DFT results

Calculations on the (V_O + H) complex near the SiO2/Si0.75Ge0.25(001) interface with Si0.75Ge0.25 coherently strained to Si (within non-crystalline SiO2, 5.6 Å from interface no. 1) with hybrid DFT (HSE06) (remark: one site in one model; shallow levels aren't counted) yield an equilibrium charge state with EF = E_VBM of Si0.75Ge0.25 of 1 e and a most stable defect charge when the Fermi energy is at the bottom of the Si0.75Ge0.25 conduction band of 0.00 e.